First-principles data

## PbF4 (I4/mmm), sheet, 2 layers
LDA results
electron effective mass: 0.86 m_e

## CuZnO2 (P-4m2), Al substituting for Zn, 1 in 8
PBE results
density of states within about 0.4 eV of the Fermi level: 0.566 states/eV per atom
spin polarisation near the Fermi level: -55.76 %
net spin moment of the cell: 6.812 μB
largest spin moment on one atom: 0.520 μB